First-principles data

DFT-HSE06 run on Cs4Sn2Cl4IBr3 (Amm2) (remark: doubtful: the k-mesh, or the interpolation on it, may be too coarse) finished: energy at which optical absorption first reaches 10 per micrometre = 2.443 eV, reflectance at 589 nm = 14.49 %, refractive index n (λ = 589 nm) = 2.229, extinction coefficient k at 589 nm = 0.017